Calculated properties

1. Na₂CaH₂Cl₂ in #123: PBE+D3(BJ) hole eff. mass (directional harmonic avg.) 1.122 m_0